First-principles data

* amorphous In-Zn oxide (In:Zn = 1:1), O atom (bonded to 2 In and 2 Zn; 3.26 Å from the defect) at an O vacancy (charge +2; the missing O was bonded to 4 In; nearest metals In at 1.7 Å, In at 2.5 Å, In at 2.7 Å, In at 2.7 Å and Zn at 3.5 Å): HSE06 on r2SCAN geometries (remark: such values missed their lab check; a learned potential made the glass; the structure isn't a minimum in HSE06) ¹⁷O C_Q 2.44 MHz
* overlayer of Al2O3 on (001)-oriented In0.5Ga0.5As terminated by cations, O atom (bonded to 2 Al at 1.74 Å and 1 In at 2.17 Å; 3.9 Å from the defect's centre; 1.3 Å into the amorphous Al2O3 from the interface) at a Ga dangling bond (backed by two As and one O) with added Cl (charge 0; 0.1 Å into the In0.5Ga0.5As from the interface) in a stack: HSE06 ΔSCF (remark: atoms' shifts narrowly missed their lab check; one small model of the interface; the alloy is an ordered stand-in) O 1s core-level shift with respect to the mean binding energy in the interior of a-Al2O3 without the defect -0.72 eV
* zinc-blende GaP (space group F-43m), Si on Ga's site next to Te on P's site, charge +1, spin 1/2, about C3v symmetry, nucleus: Si with 3 P at 2.24 Å and 1 Te at 2.87 Å, part of the defect and with the most spin: DFT-HSE06 (remark: this charge is never the stable one; the isotropic part lacks core polarization) ²⁹Si isotropic hf coupling (Axx + Ayy + Azz)/3 -228 MHz, ²⁹Si anisotropic hyperfine parameter b (with A∥ = a + 2b) -46.8 MHz
* Al(CH3)3* → Al(CH3)2* + CH3* on Cl-precovered (6.6 nm⁻²) Al/Co-terminated CoAl(110), A = 0.91 nm²: RPBE//rev-vdW-DF2 (remark: the saddle has no imaginary mode on a rigid slab; the layer rearranges into a higher form than its reference, and a lower one may exist; DFT didn't follow the whole path; the reactant is unbound in this method, so this means little) transition-state energy relative to the adsorbed reactant 1.13 eV
* HfB2 (space group P6/mmm), Ni on Hf's site, rich limits set by the pure elements or spontaneous vacancies, ignoring other compounds: DFT-r2SCAN (remark: not checked against measurements; may not be converged with the cell's size) solution energy of Ni under Hf-rich conditions, relative to bulk Ni 4.40 eV, solution energy of Ni under B-rich conditions, relative to bulk Ni 1.19 eV
* uncovered (110) face of molybdenum, O atom (bonded to C and Si, and to Mo of the surface; one of 2 alike) of intact adsorbed SiPh(OMe)3, surface coverage 0.65 nm⁻²: r2SCAN+rVV10 d_O-C 1.45 Å, d_O-Si 1.66 Å, distance from adsorbate O to the bonded surface Mo atom 2.27 Å, z − z(top heavy atom of the adsorbate-free surface) 2.4 Å
* amorphous Ga-Zn oxide (Ga:Zn = 1:2), Ga atom (bonded to 4 O; 2.49 Å from the defect) at interstitial H (charge -1; as a hydroxyl; nearest metals Zn at 2.5 Å, Ga at 2.5 Å, Zn at 2.6 Å, Zn at 2.7 Å and Zn at 3.0 Å): HSE06 on r2SCAN geometries (remark: such values missed their lab check; a learned potential made the glass; metals trap two of the electrons, and in HSE06 such forms are almost never as stable as charge +1; includes a lasting rearrangement of the glass) gallium-71 quadrupolar coupling C_Q 22.6 MHz
* initially bare Rh(111), after adsorbing 16.1 Cl per nm², removal of one surface atom as RhCl2(g), 0.75 nm² cell: rev-vdW-DF2//r2SCAN+rVV10 (remark: not checked against measurements; a rebuilt layer, which a real surface needn't reach; an upper bound; r2SCAN+rVV10's magnetism here may be an artefact) E_rem, lowest value among the sites found, any ligands sourced from the surface 3.11 eV
* glassy Ga2O3, O atom (bonded to 3 Ga; 2.21 Å from the defect) at an O vacancy holding two H (charge +2; as one H on metal and a hydroxyl; the missing O was bonded to 3 Ga; nearest metals Ga at 1.8 Å, Ga at 1.9 Å, Ga at 2.3 Å, Ga at 3.0 Å and Ga at 3.7 Å): HSE06 on r2SCAN geometries (remark: such values missed their lab check; a learned potential made the glass; the sign means little, as η is near 1) ¹⁷O C_Q -4.74 MHz
* V(001)/P4mm-PbZr0.5Ti0.5O3(001)/V(001) junction in short circuit, 16 cation planes thick, ending in (Zr,Ti)O2 below and PbO above, ordered alloy, bcc V strained to fit the film, single domain, polarized away from the top interface: spin-polarized r2SCAN+rVV10 on geometries relaxed without spin (remark: the same calculation in HSE06 missed its lab check; the electrode is strained by up to 5.3%; an interface reacted; carriers spilled into the film in r2SCAN+rVV10, so barriers and fields reflect a pinned band edge, not the interface) EC − EF at the interface that the polarisation points away from 1.21 eV, n-type Schottky barrier with polarisation pointing towards the interface -0.31 eV, depth of the valence-band maximum below the electrode Fermi level (P away from the interface) 1.62 eV, Φp (P pointing toward the interface) 3.14 eV
* α-quartz SiO2(0001) with 9.7 geminal silanols per nm², etch step (*O)2Si(OH)2 + HF(g) + NH3(g) → (*O)SiF(OH)2 + *OH + NH3(g) (HF breaking the Si-O back bond, with NH3 as the proton's relay), 1.44 nm² cell: transition-state theory on RPBE//r2SCAN+rVV10 (remark: r2SCAN+rVV10 missed its lab check on barriers; a lower path may exist) log10 k_ads→TS (s⁻¹) at 25 °C, adsorbed state as reactant -21.9, log10 k_ads→TS (s⁻¹) at 250 °C, adsorbed state as reactant -7.0, log10 k_ads→TS (s⁻¹) at 600 °C, adsorbed state as reactant 0.8
* gas-phase dissociative ionization e⁻ + Sb(NMe2)2 → Sb(NMe2) + NMe2⁺ (rearranged) + 2 e⁻: r2SCAN-D4//ωB97X-D3(BJ) (remark: not checked against measurements; a ground state's spin is unsure) Eth (thermochemical, 0 K) 7.89 eV